Simulation summary

## W (110), bare, reaction MoO2(acac)2 → C10H13MoO6* + H* (by C-H scission; MoO2(acac)2 = bis(acetylacetonato)dioxomolybdenum) at a full inhibitor layer of aniline (bound by aniline → C6H6N* + ½ H2; 2.7 per nm²), simulation cell cross-section 1.48 nm²
r2SCAN+rVV10 results
QTAIM charge of the reacting C atom at the transition state: -0.11 e
QTAIM charge of the reacting H atom at the transition state: -0.17 e

## Co(0001) at full monolayer H* coverage on fcc sites, reaction Ru(tmm)(CO)3 → C7H5O3Ru* + H* (by C-H scission; Ru(tmm)(CO)3 = tricarbonyl(trimethylenemethane)ruthenium), simulation cell cross-section 0.84 nm²
r2SCAN+rVV10 results
QTAIM charge of the reacting C atom at the transition state: -0.29 e
QTAIM charge of the reacting H atom at the transition state: -0.01 e

## bare a-HfO2, reaction Mo(CO)6 → MoC6O6* (in which its C bonds to the surface's O), simulation cell cross-section 1.19 nm²
r2SCAN+rVV10 results
remark: one patch of a glass that a learned potential made
QTAIM charge of the reacting C atom at the transition state: 1.02 e

## Ru (0001), bare, reaction Ru(tmm)(CO)3 → Ru(tmm)(CO)2* + CO* (Ru(tmm)(CO)3 = tricarbonyl(trimethylenemethane)ruthenium) at a full inhibitor layer of benzenethiol (bound by PhSH → C6H5S* + ½ H2; 1.9 per nm²), less one molecule per cell,, simulation cell cross-section 1.57 nm²
r2SCAN+rVV10 results
remark: an unconfirmed saddle; the inhibitors move aside, over an unknown barrier
QTAIM charge of the reacting C atom at the transition state: 0.43 e

## bare cubic TaN(100), distorted, reaction Hf(NMe2)4 → C8H23HfN4* + H* (by C-H scission, on the surface's metal atoms; Hf(NMe2)4 = tetrakis(dimethylamido)hafnium) at a full inhibitor layer of ethanol (bound by EtOH → C2H5O* + ½ H2; 7.8 per nm²), less one molecule per cell,, simulation cell cross-section 1.54 nm²
r2SCAN+rVV10 results
remark: the ideal slab's distortion is peculiar to this cell
QTAIM charge of the reacting C atom at the transition state: 0.60 e
QTAIM charge of the reacting H atom at the transition state: -0.38 e